Calculated properties

Crystal	Case	Method	Remark	Result
interstitial O near the interface of amorphous HfO2 on amorphous Al2O3	1.9 Å into the amorphous Al2O3 from interface 1, bonded to 1 Al + 2 Hf at charge +2, bonded to 2 Al + 1 Hf at charge -2	HSE06	one site in one model; the glass itself may hold the carrier; the defect moves or rebonds away from this site; not converged with the cell's size; its depth differs with its charge; this method missed its lab check	thermodynamic transition level ε(+2/0) relative to the valence band maximum of amorphous HfO2 0.75 eV; trap depth below the conduction band of amorphous HfO2, +2/0 transition 4.80 eV; thermodynamic transition level ε(+2/0) relative to the valence band maximum of amorphous Al2O3 0.83 eV; trap depth below the conduction band of amorphous Al2O3, +2/0 transition 4.60 eV
O interstitial near the amorphous HfO2/amorphous SiO2 interface	1.3 Å past interface 1 into the amorphous HfO2, for q = +1 bound to 3 Hf, for q = -2 bound to 1 Hf + 1 Si	TASK	one site in one model; one charge is only metastable; the glass itself may hold the carrier; the defect moves or rebonds away from this site; the same calculation in HSE06 missed its lab check	thermodynamic transition level ε(+1/0) relative to the valence band maximum of amorphous HfO2 -0.20 eV